Computed values

| crystal | case | method | remark | result |
|---|---|---|---|---|
| amorphous multicomponent oxide with In, Ga and Zn cations in a mole ratio of 5:1:3 | In atom (bonded to 5 O at 2.04 to 2.38 Å), defect-free, quenched sample 5 | LAK on r²SCAN geometries | such values missed their lab check, which had only other elements; a learned potential made the glass | ¹¹⁵In quadrupole coupling C_Q (eQV_zz/h) 191 MHz |
| pristine titanium (0001) substrate | O atom (in CHO2; bonded to C, and to 3 Ti of the surface; one of 2 alike) of reacted HCOOH (split into CHO2 (on Ti) and H (on Ti)), coverage 0.84 per nm² | r²SCAN ΔSCF on r²SCAN+rVV10 geometries | its lab check passed, but had no case like this; other products may be lower | binding energy of the O 1s photoemission line (zero at the Fermi level, calibrated using one measured line) 532.17 eV |
| Zr solute at the (20-21)[1-210] symmetrical tilt grain boundary in hcp Ru | one solute atom per 0.72 nm² | RPBE | the same calculation in r2SCAN missed its lab check | min E_seg vs. substitutional solute in bulk Ru (E_seg < 0: segregation favored) -0.93 eV |
| adsorbed acetylacetonate decomposing to CH3CCHC(CH3)O* + O* on an Al/Ru-terminated RuAl(110) slab | acac: acetylacetonate | rev-vdW-DF2 | this method missed its lab check | energy barrier for the surface reaction from the adsorbed initial state 0.51 eV |
| gas-phase ion-pair formation e⁻ + C2F5CH=CH2 → CH2CHCF2⁺ + CF3⁻ + e⁻ | parent molecule: 3,3,4,4,4-pentafluoro-1-butene | CCSD(T)//ωB97X-D3(BJ) | not checked against measurements | E_th (thermochemical, 0 K) 9.64 eV |
| oxidation in aqueous solution of the Si-Si bond in SiHF-Si on an edge of a ten-silicon-atom cage capped with H, mimicking a (100) face, by H2O2 together with HCl | 3 further explicit waters, etchant at 1 mol/L, its parts already together, one-step oxidation | ωB97M-V/SMD//B3LYP-D4 | this method missed its lab check | ΔG(separated reactants → reactant complex) at 25 °C 29.8 kJ mol⁻¹; ΔG‡ (separated-reactant reference), 3 Si-O bonds form while Si-Si and O-O break and 2 H transfer, 25 °C 85.2 kJ mol⁻¹; ΔG of the product complex vs. separated reactants (25 °C) -483.4 kJ mol⁻¹ |
| Si–N scission reaction between F⁻ and a water-solvated silicon nitride cluster (SiF3-N(SiH3)2) | 2 further explicit waters, etchant at 1 mol/L, associative path | ωB97M-V/SMD//B3LYP-D4 | this method missed its lab check; ωB97M-V's Si-N barriers are far below those from measured etch rates | activation free energy at 25 °C (largest rise from the reactants or any earlier minimum) 59.1 kJ mol⁻¹; log10 k (Eyring, per bond, k in s⁻¹, 25 °C, 1 M etchant) 2.4 |
| Mg interstitial in a-SrTiO3 | charge +2, mean over cells | r2SCAN meta-GGA | not checked against measurements; a learned potential made the glass | migration barrier over 10 Å from the lowest-energy site 2.13 eV |